Computed values

| crystal | symmetry | method | result |
|---|---|---|---|
| orthorhombic LuGdO$_3$ | Pnma | GGA-PBE | density 8.98 g/cm³; E$_{compound}$ − E$_{competing}$ phases 62 meV per atom; cohesive energy per atom 6.87 eV/atom |
| monoclinic Ta$_3$N$_4$ | P2$_1$/m | GGA-PBE | density 13.60 g/cm³; E$_{compound}$ − E$_{competing}$ phases -15 meV per atom; cohesive energy per atom 7.61 eV/atom; total DOS at the Fermi energy 0.23 per eV per atom |